orthorhombic HfPb₂GeO₈ (Immm)
functional: r²SCAN
electron band mass: 0.21 m0

trigonal calcium silver selenide (CaAg₂Se₂) (P-3m1)
functional: OFR2
electron band mass: 0.12 m0